Simulation summary

When orthorhombic InSbS3(001) with an orthorhombic Li2PdO2(001) overlayer is calculated with r2SCAN+rVV10, the work of separation is 0.43 J/m², the shortest distance across is 2.44 Å and the interface dipole is -1.07 eV. When rhombohedral SnSb2Te4(0001) with a cubic La2Hf2O7(110) overlayer is calculated with r2SCAN+rVV10, the work of separation is 0.27 J/m², the shortest distance across is 3.19 Å and the interface dipole is -0.02 eV.